Simulation summary

1. monoclinic ordered Cd0.5Zn0.5Te0.25S0.75 (space group Cm): PBEsol ΔE_mix vs. P3m1 CdZnTe2 and P3m1 CdZnS2 39.27 meV/atom